Calculated properties

With r2SCAN+rVV10, we obtain for SrHf4N6 (space group Cmcm) a density of 10.32 g/cm³, an energy above competing phases of -41 meV/atom and a cohesive energy of 7.12 eV/atom.

Calculations on TeO3 (space group Im-3) with r2SCAN yield a density of 6.06 g/cm³, an energy above competing phases of 41 meV/atom and a cohesive energy of 3.59 eV/atom. Experiment gives TeO3 (α) a density of 5.07 g/cm³.

Calculations on Ba6Lu3MgHO9Br4 (space group Amm2) with HSEsol yield a density of 6.55 g/cm³ and an energy above competing phases of 73 meV/atom.

With r2SCAN, we obtain for CsCoGa4Sb2 (space group P4/mmm) a density of 6.11 g/cm³, an energy above competing phases of 96 meV/atom, a cohesive energy of 2.96 eV/atom and a states at Fermi level of 0.44 per eV per atom.

Calculations on Ag2Sn5Te7 (space group P-1) with r2SCAN yield a density of 6.83 g/cm³ and a states at Fermi level of 0.486 per eV per atom.

With r2SCAN, we obtain for ZnGa4As4Te (space group I-4) a density of 5.36 g/cm³, an energy above competing phases of 53 meV/atom and a cohesive energy of 3.08 eV/atom.

With r2SCAN, we obtain for K3Bi2V3O12 (space group C2/c) a density of 4.62 g/cm³, an energy above competing phases of -22 meV/atom and a cohesive energy of 5.05 eV/atom.

Calculations on LiZr3Pd2N (space group Fd-3m) with PBEsol yield a density of 7.82 g/cm³, an energy above competing phases of 13 meV/atom and a states at Fermi level of 0.52 per eV per atom.

Calculations on La2IrSi3 (space group Fmmm) with r2SCAN+rVV10 yield a density of 7.10 g/cm³, an energy above competing phases of 9 meV/atom, a cohesive energy of 6.07 eV/atom and a states at Fermi level of 0.31 per eV per atom.

With r2SCAN, we obtain for K2Nb3Se6 (space group P63/mcm) a density of 5.11 g/cm³, an energy above competing phases of 8 meV/atom, a cohesive energy of 4.50 eV/atom and a states at Fermi level of 0.40 per eV per atom.

Calculations on BaHf6N9 (space group P-31m) with r2SCAN yield a density of 8.81 g/cm³, an energy above competing phases of 81 meV/atom, a cohesive energy of 6.90 eV/atom and a states at Fermi level of 0.36 per eV per atom.

Calculations on Y2Th3Pa2Ge2Si11 (space group Pm) with r2SCAN yield a density of 7.34 g/cm³, a cohesive energy of 5.51 eV/atom and a states at Fermi level of 0.549 per eV per atom.

Calculations on Ca4Nb2O9 (space group P21/c) with r2SCAN yield a density of 4.25 g/cm³, an energy above competing phases of -38 meV/atom and a cohesive energy of 6.36 eV/atom.

With r2SCAN, we obtain for Fe3Zn2B (space group P4132) a density of 7.62 g/cm³, an energy above competing phases of 93 meV/atom, a cohesive energy of 3.89 eV/atom and a states at Fermi level of 0.21 per eV per atom.

Calculations on Sb4Te2Se (space group R-3m) with r2SCAN+rVV10 yield a density of 6.28 g/cm³, an energy above competing phases of 4 meV/atom, a cohesive energy of 2.83 eV/atom and a states at Fermi level of 0.04 per eV per atom.

Calculations on Ag4CdAl3 (space group P3m1) with PBEsol yield a density of 7.74 g/cm³, an energy above competing phases of 45 meV/atom and a states at Fermi level of 0.21 per eV per atom.

With r2SCAN, we obtain for Hf21TlC14Sb13N (space group R3) a density of 9.16 g/cm³, an energy above competing phases of 53 meV/atom, a cohesive energy of 6.42 eV/atom and a states at Fermi level of 0.20 per eV per atom.

Calculations on Na2CaBr4 (space group I4/mmm) with r2SCAN+rVV10 yield a density of 3.34 g/cm³, an energy above competing phases of 19 meV/atom and a cohesive energy of 3.48 eV/atom.

With r2SCAN, we obtain for Y4BiSb3 (space group Pm-3m) a density of 6.36 g/cm³, an energy above competing phases of 3 meV/atom, a cohesive energy of 4.63 eV/atom and a states at Fermi level of 0.10 per eV per atom.

Calculations on TiAl2 (space group Cmmm) with r2SCAN yield a density of 3.59 g/cm³, an energy above competing phases of -17 meV/atom, a cohesive energy of 4.42 eV/atom and a states at Fermi level of 0.36 per eV per atom. Experimentally, TiAl2 (I41/amd) has a density of 3.512 g/cm³ (X-ray density).

With r2SCAN, we obtain for Ni4Rh (space group I4/m) a density of 9.94 g/cm³, an energy above competing phases of -1 meV/atom, a cohesive energy of 4.79 eV/atom and a states at Fermi level of 1.12 per eV per atom.

With revTPSS, we obtain for W2Cr3Ga (space group P-3m1) a density of 12.33 g/cm³ and a states at Fermi level of 0.33 per eV per atom.

With r2SCAN, we obtain for CrZr2VN4 (space group Cm) a density of 6.66 g/cm³, an energy above competing phases of 74 meV/atom, a cohesive energy of 6.29 eV/atom and a states at Fermi level of 0.14 per eV per atom.

Calculations on GeSi2P4 (space group I4/m) with r2SCAN yield a density of 2.15 g/cm³, an energy above competing phases of 36 meV/atom and a cohesive energy of 3.93 eV/atom.